Calculated properties

Calculations on a (010) film of TaW2Mo (about 11 Å thick (on the ordered crystal's own axes), with Nb for the outermost Mo) with MS-PBEl yield a mean density of states in a window of roughly ±0.2 eV centred on EF of 0.679 states/eV per atom.

With r²SCAN, we obtain for ordered YAs0.5Sb0.5 (P63/mmc) a mean density of states in a window of roughly ±0.2 eV centred on EF of 0.136 states/eV per atom.

Calculations on a (100) thin film of Ag5 Al3 (~9 Å thick ({103} of the parent tetragonal lattice), outermost Ag replaced by Au) with DFT-LDA yield a mean density of states in a window of roughly ±0.2 eV centred on EF of 0.327 states/eV per atom.

With HSEsol+SOC, we obtain for Hf1 In1 Pt1 Rh1 (I-4m2) a mean density of states in a window of roughly ±0.2 eV centred on EF of 0.139 states/eV per atom.

With optB88-vdW, we obtain for a (110) thin film of Mo1 Nb1 W1 (thickness ≈ 8 Å, indexed as {10-10} in the underlying hexagonal cell, Ta substituted for the outermost W) a mean density of states in a window of roughly ±0.2 eV centred on EF of 0.955 states/eV per atom.

With r²SCAN, we obtain for the (110) surface of Ti3W2Zn (P4/mmm) (4.5 Å film) a mean density of states in a window of roughly ±0.2 eV centred on EF of 1.389 states/eV per atom.

Calculations on Ag3Zn3Al2 (C2/m) with GGA-PBEsol yield a mean density of states in a window of roughly ±0.2 eV centred on EF of 0.237 states/eV per atom.

With GGA-PBEsol, we obtain for Co1 Ga1 Mn1 Nb1 (F-43m) a mean density of states in a window of roughly ±0.2 eV centred on EF of 0.271 states/eV per atom, an average vF of 1.716 10⁵ m/s, a VRH shear modulus G of 106.2 GPa, a Young's modulus E in the Hill approximation of 275.4 GPa, a C11 of 352.3 GPa and a C12 of 162.6 GPa.

With HSE, we obtain for a (101) thin film of Al4 Au1 Pd1 (approximately 14 Å thick, {111} in cubic notation, with tin replacing the outermost aluminum) a mean density of states in a window of roughly ±0.2 eV centred on EF of 0.378 states/eV per atom.

With mTASK, we obtain for Ag1 In4 (I4/m) a mean density of states in a window of roughly ±0.2 eV centred on EF of 0.390 states/eV per atom.

With DFT-LDA, we obtain for Ti2 W3 (R-3m) a mean density of states in a window of roughly ±0.2 eV centred on EF of 1.148 states/eV per atom.

With DFT-LDA, we obtain for Mo4 Nb1 W2 (Fmmm) a mean density of states in a window of roughly ±0.2 eV centred on EF of 0.485 states/eV per atom.

Calculations on the Cr1 Ga2 Sb2 (010) surface (Ibam) (5.8 Å thick film) with r²SCAN yield a mean density of states in a window of roughly ±0.2 eV centred on EF of 0.288 states/eV per atom and a highest spin magnetic moment among all atomic sites of 2.443 μ_B.

Calculations on a (110) thin film of Mo1 Ta4 V1 (~9 Å thick) with GGA-PBEsol yield a mean density of states in a window of roughly ±0.2 eV centred on EF of 1.064 states/eV per atom.

With HSE03, we obtain for the Au1 Nb1 Zr2 (110) surface (P4/mmm) (7.3 Å thick film) a mean density of states in a window of roughly ±0.2 eV centred on EF of 1.085 states/eV per atom.

With HSEsol, we obtain for the Al3 Cu1 Ga2 Y3 (10-10) surface (P-62m) (12.0 Å thick film) a mean density of states in a window of roughly ±0.2 eV centred on EF of 0.329 states/eV per atom.

With rVV10, we obtain for the (101) surface of RhCu (I41/amd) (9.9 Å film) a mean density of states in a window of roughly ±0.2 eV centred on EF of 1.427 states/eV per atom.

Calculations on a (010) thin film of Fe5 Ni1 (approximately 15 Å thick, {110} in cubic notation, with ruthenium replacing the outermost iron) with r²SCAN (remark: doubtful: the result may owe much to the strain of another method's geometry) yield a mean density of states in a window of roughly ±0.2 eV centred on EF of 0.851 states/eV per atom, a near-EF spin polarization of -38.83 % and a highest spin magnetic moment among all atomic sites of 2.701 μ_B.

With rMS-RPBEl, we obtain for the F1 O1 Pu1 (100) surface (P4/nmm) (9.8 Å thick film) (remark: doubtful) a mean density of states in a window of roughly ±0.2 eV centred on EF of 1.471 states/eV per atom and a near-EF spin polarization of 100 %.

With HISS, we obtain for a (110) thin film of Nb4 Rh1 Ta3 (about 9 Å thick, with molybdenum in place of the outermost niobium) a mean density of states in a window of roughly ±0.2 eV centred on EF of 0.706 states/eV per atom.

Calculations on the Hf5 Rh1 Sb2 (101) surface (I4/mcm) (4.9 Å thick film) with r²SCAN yield a mean density of states in a window of roughly ±0.2 eV centred on EF of 0.910 states/eV per atom.

With HISS, we obtain for the C4 Nb2 Ti3 (001) surface (C2/m) (19.6 Å thick film) a mean density of states in a window of roughly ±0.2 eV centred on EF of 0.308 states/eV per atom.

Calculations on β-Nb2C with GGA-PBEsol yield a mean density of states in a window of roughly ±0.2 eV centred on EF of 0.470 states/eV per atom.

Calculations on Au1 Ba2 O4 (I4/mmm) with r²SCAN yield a mean density of states in a window of roughly ±0.2 eV centred on EF of 0.077 states/eV per atom.